Calculated properties

L12 Pd$_3$Pt (Pm$\bar{3}$m); r²SCAN; colour CIELAB (L*) 88; colour CIELAB (a*) 1; colour CIELAB (b*) 3; colour CIELAB (C*) 3
B$_8$Ru$_6$Ta$_7$ (P6/m); r²SCAN; colour CIELAB (L*) 80; colour CIELAB (a*) -1; colour CIELAB (b*) -2; colour CIELAB (C*) 2